r²SCAN+D3(BJ)-ATM predicts that wurtzite magnesium selenide (P6_3mc, #186) has a mean atomic volume of 26.0 A^3/atom.

PBEsol predicts that IrPtSn4 (P4/mmm) (-0.8% biaxial strain in the (001) plane) has a mean atomic volume of 21.6 A^3/atom.